DFT results

| Formula | Symmetry | Case | measured | Functional | Remark | Result |
|---|---|---|---|---|---|---|
| K₂MnHgCl₆ | P-1, triclinic | - | - | DFT-HSE06 | not the ground state | electron effective mass 0.58 electron masses |
| GaPbIO₆ | P312, trigonal | (11-20) face, 7.8 Å thick film | - | DFT-HSE06 | - | calculated band gap 3.54 eV |
| Sc2As | P4/nmm | (100) surface, 11.8 Å film | - | DFT-r2SCAN | - | work function 3.45 eV |
| ordered In₀.₂Ga₀.₂Al₀.₆Sb | Cm, monoclinic | (010) face, 4.4 Å thick film | - | HSE03 | - | electron affinity 3.59 eV |
| Ca₂ZnNSb | P2₁/m, monoclinic | - | - | DFT-PBEsol | - | shear modulus (Hill average) 34.06 GPa; Young's modulus (Hill average) 84.93 GPa; highest zone-centre vibration of the computed cell 636.0 cm⁻¹; Poisson's ratio (Hill average) 0.247; longitudinal speed of sound in a polycrystal 4.796 km/s; transverse speed of sound in a polycrystal 2.781 km/s |
| Mn₃FeZn₂Al₂ | Fmmm, orthorhombic | - | - | DFT-PBEsol | - | volume 12.6 Å³ per atom |
| CdZnGeO₄ | Cm, monoclinic | neutral v_Cd defect (5-fold site), supercell size: 28 atoms, reference: pure elements | - | vdW-DF-C09 | doubtful: it includes the strain energy of another functional's geometry | formation energy 4.64 eV |
| TiTa₈ | I4/mmm, tetragonal | (100) face, 9.8 Å thick film | - | HSEsol | - | density of states within about 0.2 eV of the Fermi level 0.677 states/eV per atom |
| Ti₅NbRu₆ | Immm, orthorhombic | - | - | DFT-r2SCAN | - | formation energy -0.76 eV per atom |
| Au₅Zn₂ | C2/c, monoclinic | (001) face, 11.0 Å thick film | - | vdW-DF2 | - | work function 4.66 eV |
| CrMnO₂F₂ | Cmmm, orthorhombic | - | - | r2SCAN+rVV10 | - | density of states within about 0.4 eV of the Fermi level 0.116 states/eV per atom; spin polarisation near the Fermi level 100 %; largest spin moment on one atom 3.481 μB |
| Ta₄N₅ | I4/m, tetragonal | - | a = 6.84, c = 4.241 Å (tetragonal) | DFT-r2SCAN | - | lattice constant a 6.861 Å; lattice constant c 4.269 Å; density 13.12 g/cm³; mean distance to the nearest neighbour 2.104 Å; shortest distance between two atoms 2.073 Å |